the reaction HCOO* → HCO* + O* on Mo(111); optB88-vdW//rev-vdW-DF2 (remark: not checked against measurements); reaction energy (each species adsorbed separately): -0.25 eV
one Ir atom on free-standing pristine monolayer 1H-TaS2, at its deepest site; rev-vdW-DF2; Hirshfeld moment of Ir: 0.00 μB; net spin moment: 0 μB
a-Si3N4 surface model with NH2 and NH terminations (areal densities of 4.3 and 4.3 nm⁻², respectively), band of the N-H stretch of weakly hydrogen-bonded NH bonded to two Si (one mode per cell), cell area 1.2 nm²; GGA-PBEsol (remark: not checked against measurements; one small patch, and a learned potential made the glass; rough, from few k-points); infrared intensity (per cell, summed over both in-plane directions): 520 km/mol
an α-In2Se3-type monolayer of In2S3, at +4% biaxial strain, relaxed from a polar start, fourfold metal below and sixfold above; PBEsol with spin-orbit coupling (remark: not checked against measurements); valence band maximum relative to the vacuum above (at K): -7.053 eV; conduction band minimum relative to the vacuum above (at Γ): -6.164 eV
a-WO3 surface (4.1 OH nm⁻²) representing the native oxide of tungsten, reaction O-H* + MoCl5 → O-MoCl4* + HCl at a full inhibitor layer of butylphosphonic acid (bound by BuPO3H2 + OH* → PC4H10O3* + H2O; 1.4 per nm²), 1.46 nm² supercell; r2SCAN+rVV10 (remark: not checked against measurements; from a constrained structure, not a true saddle; one patch of a glass that a learned potential made; the products lie above the transition state); transition-state energy (relative to the separated reactants): 0.12 eV; shift of the transition-state energy by the inhibitor (inhibited less uninhibited surface, each at its best site): 0.32 eV
gas-phase dissociative electron attachment e⁻ + iPr-fmd → (CH3)2CHNCHNC(CH3)2 + H⁻, parent molecule: the neutral radical of the N,N'-diisopropylformamidinato ligand; r2SCAN-D4//ωB97X-D3(BJ) (remark: not checked against measurements); thermochemical threshold energy at 0 K: 0.89 eV
clean dimer-reconstructed Si(001)-2×1, four dimers per supercell, reaction SiH4(g) → SiH3* + H* (dissociative adsorption) at the two atoms of one dimer (bare Si and bare Si), 1.18 nm² surface cell; rev-vdW-DF2//r2SCAN+rVV10 (remark: r2SCAN+rVV10 missed its lab check on barriers); activation barrier (from the adsorbed state): 0.29 eV; transition-state energy (relative to the separated reactants): -0.07 eV; reverse barrier: 1.93 eV
amorphous Ga-Zn oxide (Ga:Zn = 2:1), O atom (bonded to 2 Ga and 1 Zn; 3.24 Å from the defect) at an O vacancy holding one H (charge -1; as H on metal; the missing O was bonded to 3 Ga; nearest metals Ga at 1.4 Å, Ga at 1.6 Å, Ga at 2.2 Å, Ga at 3.4 Å and Zn at 3.4 Å); r²SCAN (remark: not checked against measurements; a learned potential made the glass; metals trap two of the electrons, and in HSE06 such forms are almost never as stable as charge +1; without the cell's charged background, about 0.2 eV higher per unit of positive charge; with the core hole its sign may differ); initial-state O 1s binding-energy shift (relative to its element's mean in the defect-free film): -0.23 eV; initial-state O 1s binding-energy shift (relative to the same atom without the defect): -0.23 eV
Ir(111) with an adatom, reaction Ir* + 3 Hhfac(g) → Ir(hfac)3(g) + 1.5 H2(g) at the added Ir atom (originally bonded to 3 Ir), 1.59 nm² cell; RPBE//r2SCAN+rVV10 (remark: not checked against measurements; its electronic state is in doubt); overall reaction energy per atom removed: -0.20 eV
the reaction dmpd* → CH3C(CH2)CHC(CH2)CH2* + H* on Ru(10-15), dmpd: 2,4-dimethylpentadienyl; rev-vdW-DF2 (remark: not checked against measurements); reaction energy (each species adsorbed separately): -0.07 eV
bare (100) face of TiN, reaction EtOH → OEt* + H* (by O-H scission, with the H going to the surface's N; EtOH = ethanol), 1.16 nm² supercell; optB88-vdW//r2SCAN+rVV10 (remark: r2SCAN+rVV10 missed its lab check on barriers); activation barrier (from the adsorbed state): 0.40 eV; transition-state energy (relative to the separated reactants): -0.46 eV
3C-SiC in F-43m, Ir_Si center, lowest-energy configuration for each charge state; HSE (remark: not checked against measurements); lowest principal value of the elastic dipole (positive if it expands the crystal) (charge 0): 6.8 eV; middle principal value of the elastic dipole (positive if it expands the crystal) (charge 0): 6.8 eV; highest principal value of the elastic dipole (positive if it expands the crystal) (charge 0): 11.6 eV
Hf(HBr)NBr* dissociation into HfNBr* and HBr* on the Hf/N-terminated HfN(100) surface; RPBE//rev-vdW-DF2 (remark: the program warned about an electronic state; freeing the products takes more than this barrier; a reactant or product has no intact minimum; further bonds break past the saddle); activation barrier from the adsorbed reactant: 0.14 eV
Re(0001) with a terrace O coverage of 8.6 nm⁻², etch step *ReO + *O → ReO2(g) (the Re is an adatom, and takes O from the terrace), 1.05 nm² surface cell; rev-vdW-DF2//r2SCAN+rVV10 (remark: not checked against measurements); activation barrier: 0.86 eV
V(NMe2)4 adsorbed on hydroxylated α-Al2O3(0001), with 15.3 bridging OH per nm², intact molecule, surface coverage 0.73 nm^-2; ωB97M-V//r2SCAN+rVV10 (remark: not checked against measurements); adsorption energy (negative if bound): -0.86 eV
a-Ga-Zn-O (cation ratio Ga:Zn = 1:1), Ga atom (bonded to 5 O; 2.99 Å from the defect) at interstitial H (charge -1; as H on metal; nearest metals Zn at 1.6 Å, Ga at 2.2 Å, Ga at 2.4 Å, Ga at 2.9 Å and Ga at 3.0 Å); r²SCAN (remark: not checked against measurements; a learned potential made the glass; usually not the lowest form at this charge; without the cell's charged background, about 0.2 eV higher per unit of positive charge; with the core hole its sign may differ); initial-state Ga 1s binding-energy shift (relative to its element's mean in the defect-free film): -0.01 eV; initial-state Ga 1s binding-energy shift (relative to the same atom without the defect): 0.11 eV
O vacancy in the vicinity of the a-InGaZnO4/a-HfO2 interface, at a depth of 0.8 Å in amorphous HfO2 from interface 1, with 1 Ga, 2 Hf and 1 Zn nearest neighbors; HSE (remark: one site in one model; one charge is only metastable; includes a wider rearrangement of the stack; not converged with the cell's size; this method missed its lab check; includes rebonding); vertical level above valence band of amorphous InGaZnO4 (charge 0 to +1): 1.37 eV; relaxation energy after the vertical transition (charge 0 to +1): 1.89 eV; mass-weighted displacement ΔQ between the charge states (+1/0): 23.1 amu^½ Å
Ce(C2H6O7P2)(H2O)7²⁺ (aq), tricapped trigonal prismatic, singlet, ligand bound by 2 phosphoryl O, protonated at alcohol O and phosphoryl O ×2; ligand, in any protonation state: 1-hydroxyethane-1,1-diphosphonate; B3LYP-D4/C-PCM with no outer waters; O-H bond length of the most positive H: 0.974 Å; zero-point energy: 733.3 kJ/mol; coordination number of Ce: 9
pristine Cu(111), surface Cu atom (bonded to 9 Cu, and to N of the adsorbate; 0.2 Å above the adsorbate-free surface's top heavy atom; one of 2 alike) beside the adsorbed product of the step aniline → NHPh* + H* (aniline dissociates at a bond to H), adsorbate coverage of 1.14 per nm²; RPBE ΔSCF on r2SCAN+rVV10 geometries (remark: its lab check passed, but had no case like this; the product may have lower forms); core-level Cu 2p3/2 binding energy (from the Fermi level, calibrated to one measured line): 932.46 eV; core-level Cu 2p3/2 binding-energy shift (relative to the substrate's own line): -0.35 eV
methylated a-SiO2 slab modeling SiOCH, bearing 2.8 Si-CH3 groups and 1.4 OH groups per nm², reaction O-[C3H9Si]* + HfCl4 → O-HfCl3* + [C3H9Si]Cl at a full inhibitor layer of (dimethylamino)trimethylsilane (bound by SiMe3(NMe2) + H* → SiC3H9* + C2H7N; 0.7 per nm²), 1.45 nm² surface unit cell, gas-phase pressure of 10 Pa; transition-state theory on ωB97M-V//r2SCAN+rVV10 (remark: not checked against measurements; one patch of a glass that a learned potential made; the slab may have a lower form; with estimated vibrations); log10 of the net rate per site in s⁻¹, ignoring competing reactions (150 °C): -9.1; log10 of the net rate per site in s⁻¹, ignoring competing reactions (250 °C): -7.3; log10 of the net rate per site in s⁻¹, ignoring competing reactions (350 °C): -6.1
the reaction MoI4(g) + 9 SiH2Cl2(g) → MoSi2(s) + SiI4(g) + 6 SiHCl3(g) + 6 H2(g); optB88-vdW//rev-vdW-DF2 (remark: this method missed its lab check, putting depositions too far uphill); electronic reaction energy: -3.01 eV; reaction free energy with each gas at 1 bar (200 °C): -4.06 eV; reaction free energy with each gas at 1 bar (300 °C): -4.23 eV; reaction free energy with each gas at 1 bar (400 °C): -4.42 eV
the aqueous cleavage of the Ge-Si bond of GeH2-Si on an edge of a ten-atom cage cut from silicon and capped with H, as on a (100) face, with Si elsewhere (a cluster model of SiGe) by HF, 3 further explicit waters, etchant at 1 mol/L, direct path with no adduct; ωB97M-V/SMD//B3LYP-D4 (remark: this method missed its lab check; the change with temperature is unreliable; ωB97M-V's barriers for Ge and SiGe are far above those from measured etch rates); Gibbs energy barrier at 80 °C (largest rise from the reactants or any minimum reached first): 185.9 kJ/mol; log10 of the Eyring rate per bond in s⁻¹ (80 °C, 1 mol/L of etchant): -14.6
monoclinic HfO2 in P21/c, Al on Hf's site, net spin 2 μB at charge +1 and 1 μB at charge 0; HISS (remark: the same atoms are lower as another defect; the host also self-traps holes; such values missed their lab check); vertical photoionization energy (hole release from charge +1): 2.36 eV
gas-phase dissociative ionization e⁻ + AsEt → As + C2H5⁺ + 2 e⁻; PBE0-D3(BJ)//ωB97X-D3(BJ) (remark: not checked against measurements); thermochemical threshold energy at 0 K: 10.43 eV
amorphous In-Ga-Zn oxide (In:Ga:Zn = 2:1:2), Ga atom (neighbours O at 1.85, 1.85, 1.86 and 1.92 Å; nearest metal Zn at 3.03 Å; 2.94 Å from the defect) at interstitial H (charge 0; as H on metal; nearest metals Zn at 1.7 Å, Zn at 2.8 Å, Ga at 2.9 Å, In at 3.2 Å and In at 3.3 Å); r²SCAN (remark: a learned potential made the glass; the structure isn't a minimum in HSE06; this form is never the stable one in HSE06); net s spin on the atom (in its PAW sphere): -0.001 electrons; net p spin on the atom (in its PAW sphere): -0.002 electrons; net d spin on the atom (in its PAW sphere): 0.000 electrons
fluorinated monoclinic ZrO2(-111), with 18.0 F per nm², etch step *ZrF5 + HF(g) → *ZrF5-F + H (on 1 O) (HF splitting its H-F bond), 1.33 nm² cell; rev-vdW-DF2//r2SCAN+rVV10 (remark: not checked against measurements; a lower path may exist; a surface atom is also pulled from its site; the surface is metastable, as it has a lower form); activation barrier (from the adsorbed state): 1.46 eV; transition-state energy (relative to the separated reactants): 0.85 eV; reverse barrier: 0.33 eV
amorphous InGaZnO4, 24 Ga atoms, quenched, defect-free, sample ID 5; r²SCAN (remark: such values missed their lab check; a learned potential made the glass); mean size of the quadrupole coupling C_Q of ⁷¹Ga (over all): 16.6 MHz; mean size of the quadrupole coupling C_Q of ⁷¹Ga (over the 18 bonded to 4 O): 16.4 MHz; mean size of the quadrupole coupling C_Q of ⁷¹Ga (over the 5 bonded to 5 O): 18.9 MHz
a-Ta3N5, one H2O molecule, site of lowest insertion energy in one supercell, nearest atom of the unperturbed glass 2.25 Å from its center, tightest contact H–N 1.71 Å, thermal motion neglected; r2SCAN+rVV10 (remark: a learned potential made the glass; for the intact gas, which may also react with the glass); Bader charge of the molecule: -0.03 e; longest bond length in the molecule: 1.016 Å; largest displacement of an atom of the glass: 0.51 Å; strain energy of the glass: 0.65 eV
bixbyite In2O3 in Ia-3, Cu on In's site, on the In site with 6 O neighbours at a mean 2.19 Å, net spin 2 μB at charge 0 and 1 μB at charge -1, in a metastable form at charge 0; r²SCAN (remark: such barriers missed their lab check, and real ones can be far lower); classical capture barrier from the configuration-coordinate curves (electron capture at charge 0): 0.08 eV; Marcus capture barrier (electron capture at charge 0): 0.07 eV
CuAl2 in I4/mcm, Zn diffusion via vacancies, replacing aluminum, with an aluminum-site vacancy as its partner; optB86b-vdW on r2SCAN geometries (remark: the same calculation in r2SCAN missed its lab check); activation energy of diffusion at a fixed vacancy concentration: 0.50 eV
bilayer PtSe2 (antiparallel, AbC AcB stacking), at 4 GPa vertical pressure, sites listed from the bottom up, capitals for anions; r2SCAN+rVV10 (remark: not checked against measurements); interlayer spacing between the facing atomic planes: 2.584 Å; electrostatic potential step (vacuum above minus below): 131.2 mV; interlayer shear mode of rigid layers: 25.0 cm-1; interlayer breathing mode of rigid layers: 42.7 cm-1; mean electrostatic potential at the upper layer's atoms minus the lower's: 115.3 mV; electron transfer from the lower layer to the upper: -5.88 ×10¹² cm⁻²
reaction Ni(Me-amd)2* + H* → Ni(Me-amd)* + HMe-amd* on Ni/Si-terminated NiSi(111), HMe-amd: N,N'-dimethylacetamidine, Me-amd: N,N'-dimethylacetamidinate; r2SCAN+rVV10//rev-vdW-DF2 (remark: the same calculation in rev-vdW-DF2 missed its lab check); activation barrier from the separately adsorbed reactants: 1.92 eV